DFT-PBEsol predicts that Rh_{Mo}⁰ (site 1 of 2) in IrMo2Rh (Pmm2, orthorhombic) (32-site supercell, all Δμ = 0 relative to the elemental phases) has a defect formation energy of -0.1 eV.
DFT-PBEsol predicts that v_{Ga}⁰ (site 6 of 8) in As5Ga8P3 (Cm, monoclinic) (32-site supercell, all Δμ = 0 relative to the elemental phases) (remark: doubtful) has a defect formation energy of 3.0 eV.
hybrid DFT (HSE06) gives v_{Mn}⁰ (10-fold site) in BaMn2O14Si4Sr2 (C2, monoclinic) (46-site supercell, all Δμ = 0 relative to the elemental phases) a defect formation energy of 8.0 eV.
BEEF-vdW gives Ni_{Zr}⁰ in NbNiPZr (P21/m, monoclinic) (32-site supercell, all Δμ = 0 relative to the elemental phases) (remark: doubtful: it includes the strain energy of another functional's geometry) a defect formation energy of 2.3 eV.
DFT (r2SCAN) predicts that a neutral C interstitial in Ba8IrO2 (P-1) (33-atom cell, from the pure elements) has a defect formation energy of 1.5 eV.
DFT (r2SCAN) gives a neutral P vacancy in CaCo4P2 (P42/mnm) (28-atom cell, from the pure elements) (remark: doubtful: the cells may be in different spin or electronic states, so their differences needn't come from the stated change) a defect formation energy of 2.9 eV.
hybrid DFT (HSE06) gives Tl_{Ag}⁰ in AgCl6PdTl2 (Fm-3m, cubic) (40-site supercell, all Δμ = 0 relative to the elemental phases) (remark: doubtful: it includes the strain energy of another functional's geometry) a defect formation energy of -0.5 eV.
DFT (r2SCAN) gives Al_{Mo}⁰ in Al2CuMo (Cmmm, orthorhombic) (32-site supercell, all Δμ = 0 relative to the elemental phases) a defect formation energy of 0.2 eV.
hybrid DFT (HSE06) predicts that v_{Ge}⁰ (next to 1 Ir and 5 Pt) in Ge4IrPt3 (Pm, monoclinic) (32-site supercell, all Δμ = 0 relative to the elemental phases) (remark: doubtful: it includes the strain energy of another functional's geometry) has a defect formation energy of 2.0 eV.
DFT-PBEsol predicts that a neutral Na vacancy in NaAlH4 (I41/a) (60-atom cell, from the pure elements) has a defect formation energy of 3.9 eV.
SCAN+rVV10 predicts that Ga_{In}⁰ (site 4 of 4) in As6BGaIn4 (P1, triclinic) (36-site supercell, all Δμ = 0 relative to the elemental phases) (remark: doubtful: it includes the strain energy of another functional's geometry) has a defect formation energy of -0.2 eV.
DFT (LDA) predicts that Se_{W}⁰ in S3SeVW (Imm2, orthorhombic) (24-site supercell, all Δμ = 0 relative to the elemental phases) (remark: doubtful: it includes the strain energy of another functional's geometry) has a defect formation energy of 6.2 eV.
hybrid DFT (HSE06) gives a neutral Ge vacancy (10-fold site) in LaNi6Ge4 (P-6m2) (33-atom cell, from the pure elements) (remark: doubtful: it includes the strain energy of another functional's geometry) a defect formation energy of 2.1 eV.
DFT-PBEsol gives v_{Sc}⁰ (site 2 of 3) in GaN6Sc5 (Pmmm, orthorhombic) (48-site supercell, all Δμ = 0 relative to the elemental phases) a defect formation energy of 9.5 eV.
r2SCAN+SOC predicts that v_{Pt}⁰ (site 2 of 5) in PdPt14Ru (P4/mmm, tetragonal) (32-site supercell, all Δμ = 0 relative to the elemental phases) (remark: doubtful: it includes the strain energy of another functional's geometry) has a defect formation energy of 1.0 eV.
DFT (r2SCAN) gives F_{i}⁰ in C2FSc4 (R-3m, rhombohedral) (28-site supercell, all Δμ = 0 relative to the elemental phases) (remark: doubtful: the cells may differ in a second way, such as a distortion that only some of them made, so their differences needn't come from the stated change) a defect formation energy of -6.7 eV.
PET-OMat-S (machine-learned potential) gives a neutral Ca vacancy in Ca6LaTe8 (I4/mmm) (30-atom cell, from the pure elements) a defect formation energy of 5.4 eV.
MACE-MPA-0+D3(BJ) (machine-learned potential) gives a neutral S-on-Ga antisite (next to 1 In and 3 S) in In6Ga2Se7S (P3m1) (48-atom cell, from the pure elements) a defect formation energy of 1.5 eV.
LAK gives a neutral H interstitial in V2Pd (Fd-3m) (24-atom cell, V-rich) (remark: doubtful: it includes the strain energy of another functional's geometry) a defect formation energy of 0.4 eV.
DFT (r2SCAN) gives a neutral Ni vacancy in Hf2ZrNi4Sb4 (I-42m) (33-atom cell, from the pure elements) a defect formation energy of 1.3 eV.
PET-OMat-S (machine-learned potential) gives v_{Ag}⁰ in AgLa2Mg4Pt (Amm2, orthorhombic) (32-site supercell, all Δμ = 0 relative to the elemental phases) a defect formation energy of 1.1 eV.
r2SCAN+D3(BJ) predicts that v_{Se}⁰ in Ga2Na2O2SSe (Pm, monoclinic) (32-site supercell, all Δμ = 0 relative to the elemental phases) has a defect formation energy of 2.8 eV.
hybrid DFT (HSE06) gives a neutral Lu vacancy in Cs2LuAgCl6 (Fm-3m) (40-atom cell, from the pure elements) (remark: doubtful: it includes the strain energy of another functional's geometry) a defect formation energy of 10.8 eV.
PBEsol+D3 gives a neutral Cd vacancy (next to 2 Se and 2 Te) in Cd2HgSeTe2 (Cm) (36-atom cell, from the pure elements) (remark: doubtful: it includes the strain energy of another functional's geometry) a defect formation energy of 2.6 eV.
PET-OMAD-S (machine-learned potential) predicts that v_{Sb}⁰ (site 2 of 2) in AsBiSb2Sc4 (P2/m, monoclinic) (32-site supercell, all Δμ = 0 relative to the elemental phases) has a defect formation energy of 3.1 eV.
hybrid DFT (HSE06) gives v_{Au}⁰ (site 4 of 4) in Au4In3Sb3 (P3m1, trigonal) (30-site supercell, all Δμ = 0 relative to the elemental phases) (remark: doubtful: it includes the strain energy of another functional's geometry) a defect formation energy of 0.4 eV.
DFT-PBEsol gives v_{O}⁰ (4-fold site) in Cu2O5Ru (C2/m, monoclinic) (32-site supercell, all Δμ = 0 relative to the elemental phases) a defect formation energy of 1.8 eV.
DFT (r2SCAN) gives v_{Al}⁰ in AlN6Sc3Y2 (C2, monoclinic) (48-site supercell, all Δμ = 0 relative to the elemental phases) a defect formation energy of 7.0 eV.
MACE-MPA-0 (machine-learned potential) predicts that Va_{V}⁰ (site 1 of 2) in C4V3Zr (R-3m, rhombohedral) (32-site supercell, all Δμ = 0 relative to the elemental phases) has a defect formation energy of 5.6 eV.
hybrid DFT (HSE06) gives a neutral Ge vacancy (9-fold site) in Sr2PdGe2 (C2/m) (30-atom cell, from the pure elements) (remark: doubtful: it includes the strain energy of another functional's geometry) a defect formation energy of 1.3 eV.
hybrid DFT (HSE06) gives C_{i}⁰ in Al3CuRu2 (P4/nmm, tetragonal) (24-site supercell, all Δμ = 0 relative to the elemental phases) (remark: doubtful: it includes the strain energy of another functional's geometry) a defect formation energy of 3.5 eV.
TPSS predicts that a neutral Bi vacancy in In2SbBi (I-42d) (32-atom cell, from the pure elements) (remark: doubtful: it includes the strain energy of another functional's geometry) has a defect formation energy of 1.6 eV.